First-principles data

According to HSE, AsGaNa (C2/m) (P = 6 GPa) has a largest Na–ligand distance in the first coordination shell of 2.862 Å and a ΔV/V of -12.07 %.
At the r²SCAN level, Ba6Cd2In3Na (Immm) shows a largest Na–ligand distance in the first coordination shell of 4.304 Å.
According to r²SCAN, Ga2Na2O2SSe (Pm) (under biaxial strain of +2% in the (001) plane) has a largest Na–ligand distance in the first coordination shell of 2.394 Å and a strain perpendicular to the (001) plane of -1.738 %.
At the r²SCAN level, NaAl2S3I (Cm) (-1.5% biaxial strain in the (001) plane) shows a largest Na–ligand distance in the first coordination shell of 2.789 Å and a strain perpendicular to the (001) plane of 1.025 %.
At the r²SCAN level, KNaNb2O6 (Pm) (under biaxial strain of -1.5% in the (001) plane) (remark: doubtful: two programs disagree under PBEsol) shows a largest Na–ligand distance in the first coordination shell of 3.202 Å.
At the HSE level, Na2O4Pd3 (Immm) (+2% axial strain in the [001] direction) shows a largest Na–ligand distance in the first coordination shell of 2.353 Å and an average transverse strain of -0.198 %.